{"formula": "bare C54-TiSi2(001)", "case": "Si atom (bonded to N and 3 C; one of 2 alike) of intact adsorbed SiMe3(NHSiMe3), coverage 0.64 per nm²", "xc": "r2SCAN ΔSCF on r2SCAN+rVV10 geometries", "remark": "its lab check passed, but had no case like this; the thin slab distorts; the surface is metastable, as it has a lower form; a bond of the surface opens; the hole is probably overscreened in this small cell", "Si 2p3/2 BE (vs. E_F, one-point calibration to experiment) [eV]": 101.70, "ΔE_B(Si 2p3/2) relative to the substrate line [eV]": 2.73, "final-state (screening) contribution to the Si 2p3/2 binding energy shift from the substrate line [eV]": 2.10}
{"formula": "a-SiO2 with OH coverage of 4.1 nm⁻²", "case": "surface Si atom (bonded to 3 O, and to Si of the adsorbate; 3.3 Å below the adsorbate-free surface's top heavy atom) beside reacted SiCl2 (inserted into a surface Si-O bond), adsorbate coverage of 0.69 per nm²", "xc": "PBEsol ΔSCF on r2SCAN+rVV10 geometries", "remark": "its lab check passed, but had no case like this; one small patch, and a learned potential made the glass; the surface is metastable, as it has a lower form; other products may be lower", "Si 2p3/2 core-electron binding energy (CEBE) from the adsorbate-free substrate's vacuum level on a scale anchored to one measured line [eV]": 108.06, "ΔE_B(Si 2p3/2) relative to the substrate line [eV]": -0.52}
{"formula": "(2×1)-reconstructed Si(100) surface with one Si–OH and one Si–H per dimer, all Si–OH on the same side of the row", "case": "surface Si atom (bonded to O and Si, and to F and Cl of the adsorbate; 0.6 Å above the adsorbate-free surface's top heavy atom) beside reacted ClF3 (split into Cl (on Si) and 3 × F (on Si)), adsorbate coverage of 0.85 per nm²", "xc": "r2SCAN ΔSCF on r2SCAN+rVV10 geometries", "remark": "other products may be lower", "Si 2p3/2 core-electron binding energy (CEBE) from the adsorbate-free substrate's vacuum level on a scale anchored to one measured line [eV]": 106.85, "ΔE_B(Si 2p3/2) relative to the substrate line [eV]": 3.28, "initial-state Si 2p3/2 chemical shift referenced to the substrate signal [eV]": 1.75, "final-state (screening) contribution to the Si 2p3/2 binding energy shift from the substrate line [eV]": 1.53}
{"formula": "Si3N4(0001) (β phase, NH2: 6.0 nm⁻², NH: 6.0 nm⁻²)", "case": "Si atom (in Cl2HSi; bonded to H and 2 Cl, and to N of the surface) of the adsorbed product of the step N-H* + SiHCl3 → N-SiHCl2* + HCl, adsorbate coverage of 0.67 per nm²", "xc": "PBEsol ΔSCF on r2SCAN+rVV10 geometries", "remark": "its lab check passed, but had no case like this; the product may have lower forms", "Si 2p3/2 core-electron binding energy (CEBE) from the adsorbate-free substrate's vacuum level on a scale anchored to one measured line [eV]": 106.48, "ΔE_B(Si 2p3/2) relative to the substrate line [eV]": 1.93}
{"formula": "surface-fluorinated monoclinic HfO2(001) bearing 7.6 bridging fluorine atoms per square nanometer", "case": "Si atom (in C3H9Si; bonded to 3 C, and to O of the surface) of reacted SiMe3Cl (split into C3H9Si (on O) and Cl (on Hf)), adsorbate coverage of 0.95 per nm²", "xc": "PBEsol ΔSCF on r2SCAN+rVV10 geometries", "remark": "its lab check passed, but had no case like this; one of several forms of this termination; the surface is metastable, as it has a lower form; other products may be lower", "Si 2p3/2 core-electron binding energy (CEBE) from the adsorbate-free substrate's vacuum level on a scale anchored to one measured line [eV]": 106.33}
{"formula": "bare amorphous Al2O3", "case": "Si atom (in Cl2Si; bonded to 2 Cl, and to 2 O of the surface) of reacted SiCl4 (split into Cl2Si (on O) and 2 × Cl (on Al)), coverage 0.90 per nm²", "xc": "r2SCAN ΔSCF on r2SCAN+rVV10 geometries", "remark": "its lab check passed, but had no case like this; one small patch, and a learned potential made the glass; other products may be lower", "Si 2p3/2 core-electron binding energy (CEBE) from the adsorbate-free substrate's vacuum level on a scale anchored to one measured line [eV]": 109.73}
{"formula": "amorphous InGaZnO4 with 6.9 OH per nm²", "case": "Si atom (in Cl5Si2; bonded to 3 Cl and Si) of the adsorbed product of the step O-H* + Si2Cl6 → O-Si(SiCl3)Cl2* + HCl (SiCl3 = trichlorosilyl), coverage 0.86 per nm²", "xc": "PBEsol ΔSCF on r2SCAN+rVV10 geometries", "remark": "its lab check passed, but had no case like this; one small patch, and a learned potential made the glass; the surface is metastable, as it has a lower form; the product may have lower forms", "Si 2p3/2 core-electron binding energy (CEBE) from the adsorbate-free substrate's vacuum level on a scale anchored to one measured line [eV]": 107.70}
{"formula": "bare CoSi2(111), ending in a Si-Co-Si trilayer", "case": "Si atom (bonded to H and 3 N) of intact adsorbed SiH(NMe2)3, coverage 0.91 per nm²", "xc": "r2SCAN ΔSCF on r2SCAN+rVV10 geometries", "remark": "its lab check passed, but had no case like this; at best metastable, as a reacted form is lower; the hole is probably overscreened in this small cell", "Si 2p3/2 BE (vs. E_F, one-point calibration to experiment) [eV]": 102.41, "ΔE_B(Si 2p3/2) relative to the substrate line [eV]": 3.02, "final-state (screening) contribution to the Si 2p3/2 binding energy shift from the substrate line [eV]": 1.29}
{"formula": "bare (010) surface of NiSi (space group Pnma, b < a and b < c)", "case": "surface Si atom (bonded to 4 Ni and Si, and to F of the adsorbate; 0.1 Å above the adsorbate-free surface's top heavy atom) beside reacted HF (split into F (on Si) and H (on Si)), adsorbate coverage of 0.89 per nm²", "xc": "RPBE ΔSCF on r2SCAN+rVV10 geometries", "remark": "its lab check passed, but had no case like this; the thin slab distorts; the surface is metastable, as it has a lower form; other products may be lower", "Si 2p3/2 BE (vs. E_F, one-point calibration to experiment) [eV]": 100.11, "ΔE_B(Si 2p3/2) relative to the substrate line [eV]": 0.43}
{"formula": "p(2×2) asymmetric-dimer phase of clean Si0.5Ge0.5(100)", "case": "surface Si atom (bonded to 3 Ge, and to Cl of the adsorbate; 0.5 Å below the adsorbate-free surface's top heavy atom) beside reacted SiHCl3 (split into Cl2HSi (on Ge) and Cl (on Si)), adsorbate coverage of 0.82 per nm²", "xc": "r2SCAN ΔSCF on r2SCAN+rVV10 geometries", "remark": "its lab check passed, but had no case like this; one random arrangement of the alloy; other products may be lower", "Si 2p3/2 core-electron binding energy (CEBE) from the adsorbate-free substrate's vacuum level on a scale anchored to one measured line [eV]": 105.04, "ΔE_B(Si 2p3/2) relative to the substrate line [eV]": 0.84, "initial-state Si 2p3/2 chemical shift referenced to the substrate signal [eV]": 0.67, "final-state (screening) contribution to the Si 2p3/2 binding energy shift from the substrate line [eV]": 0.17}
{"formula": "gaseous bis(trimethylsilyl)selenium (Se(SiMe3)2)", "case": "Si atom (bonded to 3 C and Se; one of 2 alike), molecule in vacuo", "xc": "r2SCAN ΔSCF on r2SCAN+rVV10 geometries", "remark": "its lab check passed, but lacked some of these elements", "silicon 2p3/2 ionisation energy referred to the vacuum level and calibrated against one measured line [eV]": 106.04, "XPS chemical shift of Si 2p3/2 vs. Si bonded to 4 H in SiH4(g) [eV]": -1.06, "Si 2p3/2 CLS in the initial-state approximation, relative to Si bonded to 4 H in an isolated SiH4 molecule [eV]": -0.03, "final-state contribution to the Si 2p3/2 core-level shift relative to Si bonded to 4 H in gas-phase SiH4 [eV]": -1.03}